DFT results

At the r2SCAN level, Gd2Ni8SiGe in Immm shows an energy of mixing from GdNi4Si and GdNi4Ge in the Cmmm structure of -0.040 meV/atom, a Poisson's ratio (Hill average) of 0.305, a longitudinal speed of sound in a polycrystal of 5.370 km/s, a transverse speed of sound in a polycrystal of 2.845 km/s and an elastic Debye temperature of 396.2 K.